Computed values

Q: What does DFT-r2SCAN give for Er4Pd3Cu [Im-3m] (remark: 4f moments left out)?
A: The net magnetic moment is 0.0 μB/atom.

Q: What does r2SCAN+rVV10 give for Ca2Zn3Ga5 [P-4m2]?
A: The density is 5.57 g/cm³, the energy above competing phases is -3 meV/atom, the cohesive energy is 2.89 eV/atom and the states at Fermi level is 0.27 per eV per atom.

Q: What does the study of adsorption in HSE06+D4 (starting from r2SCAN's structures) give for the (100) surface of rock-salt HfN [Fm-3m]?
A: The adsorption energy of CO by HSE06+D4 is -1.298 eV.

In the lab, CaMnSi2O6 (C2/c) shows a density of 3.45 g/cm³ (johannsenite).
Task: estimate the r2SCAN+U result for clinopyroxene CaMnSi2O6.
Answer: density 3.55 g/cm³ and energy above competing phases 0 meV/atom